Calculated properties

formula, space group, functional, formation energy per atom [eV per atom]
rhombohedral IrCu, R-3m, MACE-MPA-0 (machine-learned potential), 0.09
tetragonal NiZrP2, P4/nmm, GGA-PBE, -0.98
monoclinic WMo3S6Se2, Cm, PBE+D3(BJ), -0.91
Ni5CdO8, P1, PBE+U, -1.05